When the point defect O_{Se} in zinc blende ZnSe is calculated with DFT-r2SCAN, the Bader charge of the O atom (defect charge 0) is -1.26 e.